Computed values

Task: estimate the rev-vdW-DF2 result for the surface reaction Ru(acac)3(ads) → Ru(acac)2(ads) + acac(ads) on Ru(10-15) at an initial O coverage of 5.9 nm⁻² (1.69 nm² cell, acac: acetylacetonate) (remark: the layer rearranges into a higher form than its reference, and a lower one may exist; the search may have missed a lower arrangement of the layer).
Answer: Ru-O distance in the transition state (breaking bond) 2.78 Å, magnitude of the transition state's imaginary frequency (rigid slab) 137 cm-1, net Bader charge on the adsorbate in the transition state -0.72 e and zero-point correction to the forward barrier -0.04 eV